compound, case, theory, remark, result
B at the Σ19 (116)[1-10] STGB in bcc W, solute concentration at the boundary of 1 atom/0.62 nm², PBEsol, only its sign in r2SCAN was checked against measurements, "Rice-Wang change in work of separation per solute atom, solute left in its as-cleaved position (negative if embrittling) 0.29 eV"
interstitial F at the coincidence interface of RuAl(110) with Ti(0001), "one solute atom per 1.26 nm², matched at 10:18 surface cells, rotated by 5.3°, Ti strained by -2.2% and -4.2%", PBEsol, "the same calculation in r2SCAN missed its lab check; an idealized interface, with no sites tried inside the Ti; a lower, rearranged form isn't counted; the conductor would break within itself first", "solute-induced change in the work of separation per solute atom in the Rice-Wang model, solute on the Ti side after fracture (negative = embrittling) -2.37 eV"
Ta at the Σ5 (001) twist GB in fcc Ir, solute concentration at the boundary of 1 atom/0.74 nm², PBEsol, only its sign in r2SCAN was checked against measurements, "change in Griffith work of interfacial separation per solute atom (Rice-Wang, negative if embrittling), solute at the energetically preferred site on either fracture surface -0.11 eV"
O interstitial at the coincidence-site interface between θ-CuAl2(001) (Al-terminated) and WC-type TaN(0001) (Ta-terminated), "1 solute per 1.08 nm², 3:15 surface unit cell match, twist angle 15°, TaN strain 0.1% and -3.7%", r²SCAN, "this method missed its lab check; an idealized interface, with no sites tried inside the TaN; the host has moments that may be an artifact; the conductor would break within itself first; the fracture surfaces are metastable", "change in Griffith work of interfacial separation per solute atom (Rice-Wang, negative if embrittling), solute on the TaN fracture surface -0.84 eV; change in work of separation per unit area, solute on the TaN fracture surface -0.12 J/m^2"
In solute at the Σ13 (31-40)/[0001] symmetrical tilt grain boundary of hcp Ru, solute concentration at the boundary of 1 atom/0.83 nm², PBEsol, only its sign in r2SCAN was checked against measurements, "change in Griffith work of interfacial separation per solute atom (Rice-Wang, negative if embrittling), solute at the energetically preferred site on either fracture surface -1.69 eV"
Al3Sc(111)/WC-type TaN(0001) CSL heterointerface (N-terminated TaN) with interstitial F, "1 solute per 0.87 nm², 1:4 surface unit cell match, twist angle 0°, TaN strain -1.6% and -1.6%", r²SCAN, "this method missed its lab check; an idealized interface, with no sites tried inside the TaN; the fracture surfaces are metastable; the conductor would break within itself first", "change in Griffith work of interfacial separation per solute atom (Rice-Wang, negative if embrittling), solute on the TaN fracture surface -2.31 eV; change in work of separation per unit area, solute on the TaN fracture surface -0.43 J/m^2"
palladium at the coincidence-lattice interface of ruthenium (0001) with the nitrogen-terminated (111) face of TiN, "1 solute per 1.01 nm², 16:13 surface unit cell match, twist angle 13.9°, TiN strain 0.3% and 0.3%", RPBE, "the same calculation in r2SCAN missed its lab check; an idealized interface, with no sites tried inside the TiN", "solute-induced change in the work of separation per solute atom in the Rice-Wang model, solute on the Ru side after fracture (negative = embrittling) -0.49 eV"
H-doped Σ11 (332)[1-10] symmetric tilt grain boundary in fcc Cu, solute concentration at the boundary of 1 atom/1.20 nm², RPBE, only its sign in r2SCAN was checked against measurements, "Rice-Wang change in work of separation per solute atom, solute left in its as-cleaved position (negative if embrittling) -0.48 eV"
P incorporated on an interfacial Sc lattice site in a commensurate Al3Sc(111)/Ru(0001) heterostructure, "0.87 nm² of interface per solute atom, supercell with 3:13 surface cells, rotation angle 16.1°, in-plane strains in Ru of 2.7% and 2.7%", r²SCAN, "this method missed its lab check; an idealized interface, with no sites tried inside the Ru; the conductor would break within itself first", "solute-induced change in the work of separation per solute atom in the Rice-Wang model, solute on the Ru side after fracture (negative = embrittling) -0.78 eV; change in work of separation per unit area (solute on the Ru fracture surface) -0.14 J/m^2"
substitutional Mn on Sc sites at the Al3Sc(111)/TiN(111) interface (N-terminated TiN), "1 solute per 0.87 nm², 1:4 surface unit cell match, twist angle 0°, TiN strain -3.4% and -3.4%", PBEsol, "the same calculation in r2SCAN missed its lab check; an idealized interface, with no sites tried inside the TiN; the conductor would break within itself first", "change in Griffith work of interfacial separation per solute atom (Rice-Wang, negative if embrittling), solute on the Al3Sc fracture surface -0.38 eV"
Fe at the coincidence interface of Cu(111) with Ti-terminated TiN(111), "one solute atom per 0.66 nm², matched at 4:3 surface cells, rotated by 30°, TiN strained by -2.4% and -2.4%", r²SCAN, "this method missed its lab check; an idealized interface, with no sites tried inside the TiN; the conductor would break within itself first", "solute-induced change in the work of separation per solute atom in the Rice-Wang model, solute on the Cu side after fracture (negative = embrittling) 0.34 eV; change in work of separation per unit area (solute on the Cu fracture surface) 0.08 J/m^2"
manganese at the coincidence-lattice interface between Ru(0001) and the O-terminated (0001) face of α-quartz SiO2, "1 solute per 0.82 nm², 13:4 surface unit cell match, twist angle 13.9°, SiO2 strain -0.9% and -0.9%", PBEsol, "the same calculation in r2SCAN missed its lab check; an idealized interface, with no sites tried inside the SiO2; the fracture surfaces are metastable; the bare oxygen-rich face may have a lower form", "solute-induced change in the work of separation per solute atom in the Rice-Wang model, solute on the Ru side after fracture (negative = embrittling) 0.81 eV"